DFT results

In experiments on Na2TiO3 (phase not stated), the density is 3.19 g/cm³. r2SCAN+rVV10 gives Na2TiO3 [Fddd] a D_calc of 3.70 g/cm³, a decomposition energy ΔE_d (compound minus competing phases) of 11 meV/atom and an atomization energy per atom of 5.31 eV atom⁻¹.